{"formula": "orthorhombic Pb2 S3 Sn1", "sg": "#71", "xc": "GGA-PBEsol", "ΔEf [eV per atom]": -0.52}